According to HISS, tetragonal ordered In2.5Ga0.5S4 [I-4, #82] (P = 2 GPa) has a theoretical E_g of 0.00 eV. At the HSE12 level, monoclinic CuCN2 (copper(II) cyanamide) [P21/c, #14] shows a theoretical E_g of 0.00 eV.